LAK on r2SCAN geometries run on low-density amorphous InGaZnO₄ (5.53 g/cm³), O atom (bonded to 2 In and 1 Ga; 3.82 Å from the defect) at an O vacancy holding two H (charge +2; as one H on metal and a hydroxyl; the missing O was bonded to 1 In, 1 Ga and 1 Zn; nearest metals Zn at 1.9 Å, In at 2.1 Å, Ga at 2.7 Å, Zn at 3.4 Å and Zn at 3.4 Å) (remark: such values missed their lab check; a learned potential made the glass) finished: quadrupole coupling C_Q of ¹⁷O = 3.45 MHz